DFT results

* (20-21) BaAl5 surface (space group P6/mmm): r2SCAN+rVV10 surface energy per unit area 0.92 J/m2
* (301) BiSbS3 surface (space group Pnma): r2SCAN+D4 surface energy per unit area 0.31 J/m2
* (012) BaAg2Te2 surface (space group Pnma): r2SCAN+rVV10 surface energy per unit area 0.58 J/m2
* Pt2Si (diplatinum silicide) (space group I4/mmm), (213)-oriented surface: RPBE surface energy per unit area 1.16 J/m2
* AgZn2BO4 (space group I-42m), (102) surface: r2SCAN+rVV10 surface energy per unit area 1.17 J/m2
* TiVO3 (space group R3c), (10-14) surface: r2SCAN+U+rVV10 surface energy per unit area 1.89 J/m2
* (10-17) SiAs2Se4 surface (space group R-3m): r2SCAN+rVV10 surface energy per unit area 0.26 J/m2
* (011) FeGaO4 surface (space group P2_1/c): r2SCAN meta-GGA surface energy per unit area 0.91 J/m2